Q: What does DFT (r2SCAN) give for CaLaS2 (space group R-3m)?
A: The calculated density is 4.155 g/cm³, the average nearest-neighbor distance is 2.873 Å, the unit cell dimension a is 4.074 Å, the cell parameter along the c axis is 20.28 Å and the ⟨d⟩ from the La site to its 6 NNs is 2.945 Å.

Task: estimate the DFT-PBEsol result for Cs2RbGaF6 (space group R-3).
Answer: calculated density 4.678 g/cm³, average nearest-neighbor distance 2.237 Å, unit cell dimension a 6.458 Å, cell parameter along the c axis 15.77 Å and ⟨d⟩ from the Ga site to its 6 NNs 1.912 Å

Task: estimate the DFT (r2SCAN) result for Ag2 Cu1 Zn1 (space group C2/m).
Answer: calculated density 9.479 g/cm³, average nearest-neighbor distance 2.729 Å, unit cell dimension a 9.003 Å, b-axis lattice constant 2.844 Å, cell parameter along the c axis 4.809 Å and lattice parameter β (conventional cell) 101.2 °

Q: What does DFT (r2SCAN) give for O8 Ru3 W1 (space group Immm)?
A: The calculated density is 7.934 g/cm³, the average nearest-neighbor distance is 1.922 Å, the unit cell dimension a is 5.822 Å, the b-axis lattice constant is 6.582 Å, the cell parameter along the c axis is 6.718 Å and the ⟨d⟩ from the W site to its 6 NNs is 1.932 Å.

Task: estimate the DFT-PBEsol result for Ba2 In1 Sr1 (space group P4mm).
Answer: calculated density 4.349 g/cm³, average nearest-neighbor distance 3.655 Å, unit cell dimension a 4.161 Å, cell parameter along the c axis 10.52 Å and ⟨d⟩ from the In site to its 8 NNs 3.510 Å

Task: estimate the DFT (r2SCAN) result for C5 Nb1 Si4 (space group P3m1).
Answer: calculated density 3.953 g/cm³, average nearest-neighbor distance 1.911 Å, unit cell dimension a 3.134 Å, cell parameter along the c axis 13.10 Å and ⟨d⟩ from the Nb site to its 4 NNs 2.070 Å

Q: What does DFT (r2SCAN) give for Ni1 Rh1 Sc1 Si2 (space group I-4m2)?
A: The calculated density is 6.005 g/cm³, the average nearest-neighbor distance is 2.443 Å, the unit cell dimension a is 3.838 Å, the cell parameter along the c axis is 9.865 Å and the ⟨d⟩ from the Ni site to its 4 NNs is 2.324 Å.

Q: What does DFT-PBEsol give for Ru1 W1 (space group Pm-3m)?
A: The calculated density is 16.03 g/cm³, the average nearest-neighbor distance is 2.676 Å, the unit cell dimension a is 3.090 Å and the ⟨d⟩ from the W site to its 8 NNs is 2.676 Å.